Computed values

r2SCAN gives Ba2PdTiO6 in Fm-3m, #225 an elastic stiffness C11 of 295 GPa, an elastic stiffness C12 of 108 GPa and an elastic stiffness C44 of 107 GPa.
r2SCAN+U predicts that Na2CuF4 in P21/c, #14 has a mean Bader basin volume V_Bader of Na of 8.0 Å³, a mean Bader basin volume V_Bader of Cu of 9.2 Å³ and a mean Bader basin volume V_Bader of F of 14.6 Å³.
r2SCAN+rVV10 gives SrCl2·2H2O in C2/c, #15 a K/G of 2.67, a speed of longitudinal sound waves of 4.32 km s⁻¹, a shear-wave speed cs of 2.16 km s⁻¹, a Debye sound velocity vD of 2.42 km s⁻¹, a ΘD of 307 K and a minimum lattice thermal conductivity κ_min of 0.87 W/(m·K).
r2SCAN gives CaSn2O2(PO4)2 in Fddd, #70 a zz component of the P electric-field-gradient tensor in its principal axis system of 0.88 ×10²¹ V/m² and an EFG asymmetry parameter η at the P site of 0.39.